DFT results

Task: estimate the DFT-r2SCAN result for Ta2PdS5 (C2/m).
Answer: mean atomic volume 19.2 A^3/atom

Task: estimate the DFT-r2SCAN result for HfAs8O18 (C2/c, #15).
Answer: mean atomic volume 13.7 A^3/atom